{"formula": "hydroxylated α-cristobalite SiO2(101) (single silanols, 4.9 OH/nm²)", "case": "band of the O-H stretch of weakly hydrogen-bonded OH bonded to Si (the lower in wavenumber of 2 such; one mode per cell) at the reacting site after the step O-SiMe3* + MoO2Cl2 → O-MoO2Cl* + SiMe3Cl (earlier: SiMe3(NMe2) binds at O-H and loses NMe2 as HNMe2), 1.6 nm² surface cell", "xc": "r2SCAN+rVV10", "remark": "such values missed their lab check in r2SCAN+rVV10; the product may have lower forms; rough for a hydrogen-bonded group", "Morse-corrected vibrational frequency [1/cm]": 3550}
{"formula": "hydroxylated rutile SnO2(110) with surface densities of 4.7 terminal and 4.7 bridging OH per nm²", "case": "surface O atom (bonded to H and Sn, and to Ga of the adsorbate; donating an H bond to O; 0.1 Å above the adsorbate-free surface's top heavy atom) beside the adsorbed product of the step O-GaEt2* + H2O → O-GaEt(OH)* + C2H6 (earlier: GaEt3 binds at O-H and loses Et as C2H6), coverage 0.78 × 10¹⁴ cm⁻²", "xc": "r2SCAN ΔSCF on r2SCAN+rVV10 geometries", "remark": "its lab check passed, but had no case like this; the product may have lower forms", "O 1s binding energy (referenced to the vacuum level of the adsorbate-free surface, calibrated to one measured line) [eV]": 537.45, "O 1s core-level shift with respect to the substrate line [eV]": 1.45, "initial-state contribution to the O 1s core-level shift relative to the substrate peak [eV]": 0.49, "final-state relaxation term in BE(O 1s) − BE(substrate O 1s) [eV]": 0.96}
{"formula": "first intermediate in the aqueous cleavage of the Si-N bond of Si(OH)3-NHSi(OH)3 (a cluster model of silicon nitride) by F⁻ with NH4⁺", "case": "3 further explicit waters, etchant at 1 mol/L, its parts already together, associative path; at this point: adduct", "xc": "B3LYP-D4/C-PCM", "interatomic distance r(Si-N) for the bond to the departing group [angstrom]": 1.747, "length of the new Si-F bond [angstrom]": 1.779, "entering group–reaction centre–leaving group bond angle [degrees]": 89}
{"formula": "monoclinic hafnium dioxide", "case": "Mg_Hf-C_O associate, charge 0, spin 1, on the O site with 3 Hf at a mean 2.08 Å, about C1 symmetry, nucleus: C with 1 O at 1.33 Å, 3 Hf at 2.34 to 2.74 Å and 1 Mg at 2.36 Å, part of the defect and with the most spin", "xc": "PBEsol on HSE06 geometries", "remark": "the ground state is unsure", "A_iso(¹³C) [MHz]": 43.4, "¹³C anisotropic hyperfine parameter b (A∥ = a + 2b) [MHz]": -28.2, "spin density integrated over the atom's Voronoi cell [electrons]": 1.134}
{"formula": "beta-trisilicon tetranitride", "case": "point defect Rh_i, charge -2, spin 1/2, about C3h symmetry, nucleus: N with 3 Si at 1.73 to 1.78 Å and 1 Rh at 2.55 Å, 2.55 Å from the atom with the most spin, mean of 3 alike", "xc": "PBEsol on HSE06 geometries", "remark": "this charge is never the stable one", "a_iso(¹⁴N) [MHz]": 14.3, "nitrogen-14 anisotropic hyperfine parameter (A∥ − a)/2 [MHz]": 2.66, "C_Q(¹⁴N) [MHz]": -1.45, "spin density integrated over the atom's Voronoi cell [electrons]": 0.055}
{"formula": "arsenic-doped R3m InGaZnO4 with a dopant concentration of 1.4×10²¹ cm⁻³ (11.1% of the indium sites)", "case": "crystal with separate Ga and Zn layers, neutral dopants in a periodic supercell, undoped r2SCAN lattice parameters, C_s site symmetry, without SOC", "xc": "LAK on r2SCAN geometries", "remark": "not checked against measurements; another form is close in energy, and other methods may prefer it", "v_doped/v_undoped (conduction band velocity, supercell folding corrected, at the filling level for one electron per dopant)": 0.93, "spectral weight retained by the unfolded CB at the energy that one electron per dopant would fill it to [%]": 87, "fraction of conduction-band weight on arsenic at the level one electron per dopant would fill to [%]": 2.1, "host CB weight on the substitution site before doping (at E_F for one electron per dopant) [%]": 2.9}
{"formula": "alpha-Ga2O3", "sg": "R-3c", "case": "Cr on Ga's site, neutral, 3 unpaired electrons", "xc": "DFT-HSE06", "shortest Cr–O distance around Cr (×3) [angstrom]": 1.97, "Cr–O stretching force constant for the 3 nearest O neighbors [eV/Å²]": 6.0, "4th to 6th shortest Cr–O interatomic distance [angstrom]": 2.01, "bond-stretching force constant k between Cr and its 4th through 6th closest O atoms [eV/Å²]": 4.6}
{"formula": "cubic Y2O3", "sg": "Ia-3", "case": "Ca on Y's site next to Ca on Y's site, charge -1, spin 1/2, on the Y site with 6 O at a mean 2.28 Å and the Y site with 6 O at a mean 2.28 Å, about C1 symmetry", "xc": "DFT-HSE06", "remark": "this charge is never the stable one", "integrated spin density summed over all Ca sites [electrons]": 0.00, "integrated spin density summed over all O sites [electrons]": 1.02, "integrated spin density summed over all Y sites [electrons]": -0.02}
{"formula": "alpha-aluminium oxide", "sg": "R-3c", "case": "point defect Ru_i, charge +3, spin 1/2, about C1 symmetry, nucleus: Al with 6 O at 1.80 to 2.12 Å, 3.49 Å from the atom with the most spin", "xc": "r2SCAN on HSE06 geometries", "remark": "the isotropic part lacks core polarization", "²⁷Al isotropic hyperfine coupling constant [MHz]": 7.62, "²⁷Al anisotropic hyperfine constant b (A∥ = a + 2b) [MHz]": 1.03}
{"formula": "surface reaction O2(ad) → 2 O(ad) on Rh(111) with coadsorbed PF3 (3.0 nm⁻²)", "case": "supercell area of 1.01 nm²", "xc": "rev-vdW-DF2", "length of the breaking O-O bond at the TS [angstrom]": 1.65, "imaginary frequency of the transition state (magnitude, rigid slab) [1/cm]": 406, "total net Bader charge of the adsorbed species in the TS geometry [e]": -0.88, "zero-point energy contribution to the forward activation barrier [eV]": -0.03}
{"formula": "hexagonal AlTi2C", "sg": "P63/mmc", "case": "chlorine trapped by the carbon vacancy", "xc": "DFT-r2SCAN", "remark": "not checked against measurements", "log₁₀(N_vac/N_host) for a trapped Cl fraction of 0.5 at T = 100 °C": -32.9, "log₁₀(N_vac/N_host) for a trapped Cl fraction of 0.5 at T = 400 °C": -18.3, "log₁₀(N_vac/N_host) for a trapped Cl fraction of 0.5 at T = 800 °C": -11.5}
{"formula": "unsupported (110) slab of rutile TiO2 (space group P42/mnm) containing 6 cation layers", "case": "p(2×1), clean surfaces, 1 substitutional Ta at Ti sites with 1 N at O sites per 38 Å² cell, dopants in the surface cation layer", "xc": "r2SCAN+rVV10", "remark": "not checked against measurements", "shortest Ta–N distance [angstrom]": 4.19, "mean per-bond change in bond vector at large distances from the dopants [angstrom]": 0.01}
{"formula": "transition state of the gas-phase abstraction Ru(cymene)(chd) + CH3 → Ru(cyclo[C(CH(CH3)2)CHCHC(CH2)CHCH])(chd) + CH4", "case": "doublet path; chd: 1,3-cyclohexadiene, cymene: p-cymene", "xc": "ωB97X-D3(BJ)", "abs(ν_imag) [1/cm]": 1790, "total Hirshfeld charge of the reactant 1 fragment [e]": 0.00, "spin density summed over the first reactant's atoms": 0.48}
{"formula": "Si(100)-(2×1) surface with all dimers doubly occupied by Br (one per dimer atom)", "case": "one impact of a neutral 25 eV Cl atom, normal incidence, aim point 0.1 Å from the highest-lying Si, line–atom distances 0.77 Å (Br, 2.1 Å above top) and 0.10 Å (Si, at top), 0 K slab, at the peak of the force on the projectile", "xc": "DFT-r2SCAN", "remark": "not checked against measurements; one trajectory, not a mean", "P.E. w.r.t. the resting slab and a non-interacting projectile [eV]": 12.75}
{"formula": "the reaction Ni(iPr-amd)* → Ni(CH3CH(CH3)NC(CH3)NC(CH3)CH3)* + H* on Al-terminated Ni2Al3(10-11)", "case": "iPr-amd: N,N'-diisopropylacetamidinate", "xc": "r2SCAN+rVV10//rev-vdW-DF2", "remark": "the same calculation in rev-vdW-DF2 missed its lab check; the barrier may be too low, as DFT didn't follow the whole path", "activation energy (E_a) relative to the adsorbed reactant state [eV]": 1.71}
{"formula": "amorphous In-Ga oxide (In:Ga = 2:1)", "case": "O atom (bonded to 2 In and 1 Ga; 3.46 Å from the defect) at an O vacancy holding one H (charge -1; as H on metal; the missing O was bonded to 1 In and 2 Ga; nearest metals In at 1.5 Å, Ga at 2.1 Å, Ga at 2.1 Å, In at 3.2 Å and Ga at 3.4 Å)", "xc": "LAK on r2SCAN geometries", "remark": "such values missed their lab check; a learned potential made the glass; the structure isn't a minimum in HSE06; it may ionize in a larger cell; metals trap two of the electrons, and in HSE06 such forms are almost never as stable as charge +1", "¹⁷O quadrupolar coupling constant C_Q [MHz]": 4.37}